Calculations on AcSbS3 (space group Pna21) with r2SCAN+rVV10 yield a volume of 25.1 Å³ per atom. Calculations on CrNb9O7 (space group #123) with r2SCANh yield a volume of 12.9 Å³ per atom. Calculations on Y2Cr2S5 (space group #61) with r2SCAN+rVV10 yield a volume of 19.8 Å³ per atom. Calculations on BaLa5Ir3 (space group #62) with r2SCAN meta-GGA yield a volume of 35.0 Å³ per atom. Calculations on La3CuO5 (space group #2) with r2SCAN+rVV10 yield a volume of 16.6 Å³ per atom. Calculations on V7Tc7Ni3Al4B14 (space group #38) with r2SCAN meta-GGA yield a volume of 9.9 Å³ per atom. With r2SCAN+rVV10, we obtain for AuScO (space group #55) a volume of 14.8 Å³ per atom. Calculations on CdGa6GeAs8 (space group F-43m) with r2SCAN+rVV10 yield a volume of 23.3 Å³ per atom. With r2SCAN+rVV10, we obtain for Ge2MoO7 (space group #4) a volume of 10.4 Å³ per atom. Calculations on CuAg (space group #221) with r2SCAN meta-GGA yield a volume of 14.4 Å³ per atom. With r2SCAN+rVV10, we obtain for Gd2SnO5 (space group #8) a volume of 13.4 Å³ per atom. Calculations on PdTiS2 (space group #11) with r2SCAN+rVV10 yield a volume of 17.4 Å³ per atom. Calculations on AgInO(AsO4) (space group #2) with HSE06+D3 yield a volume of 12.8 Å³ per atom. With r2SCAN meta-GGA, we obtain for LaY2H6 (space group #139) a volume of 12.8 Å³ per atom. With r2SCAN meta-GGA, we obtain for ScCr2Zn (space group P4/mmm) a volume of 16.1 Å³ per atom. With r2SCAN meta-GGA, we obtain for Sr2LaScO5 (space group #1) a volume of 15.5 Å³ per atom. With r2SCAN+rVV10, we obtain for RbTl2Fe3O6 (space group #4) a volume of 17.7 Å³ per atom. Calculations on YNbO3 (space group #139) with r2SCAN meta-GGA yield a volume of 12.2 Å³ per atom. With r2SCAN meta-GGA, we obtain for LaNbO (space group #129) a volume of 18.1 Å³ per atom. With r2SCAN meta-GGA, we obtain for Li2IrTeSe5 (space group #4) a volume of 23.2 Å³ per atom. With r2SCAN meta-GGA, we obtain for PbPd2TiO5 (space group #65) a volume of 13.1 Å³ per atom. With r2SCAN+rVV10, we obtain for CoScVS4 (space group Cm) a volume of 17.4 Å³ per atom. With r2SCAN+rVV10, we obtain for Hf3S5 (space group #166) a volume of 20.7 Å³ per atom. With r2SCAN+rVV10, we obtain for InCr2BS6 (space group Pna21) a volume of 17.7 Å³ per atom. With r2SCAN meta-GGA, we obtain for CaFe2Si2 (space group I4/mmm) a volume of 15.8 Å³ per atom. Calculations on Hf4MnAlB4 (space group #187) with r2SCAN meta-GGA yield a volume of 13.9 Å³ per atom. With r2SCAN meta-GGA, we obtain for Gd2IrO5 (space group #12) a volume of 13.9 Å³ per atom. With r2SCAN+rVV10, we obtain for Ta3Ir3Bi2 (space group #38) a volume of 20.6 Å³ per atom. Calculations on Ni2PtO4 (space group #74) with r2SCAN+U yield a volume of 11.0 Å³ per atom. Calculations on V5Tc5O24 (space group P1) with HSE06 hybrid DFT yield a volume of 16.3 Å³ per atom. Calculations on BaFe8In4V2O24 (space group P-3m1) with r2SCAN+U yield a volume of 12.5 Å³ per atom. With r2SCAN meta-GGA, we obtain for ScAl3O6 (space group #33) a volume of 9.8 Å³ per atom.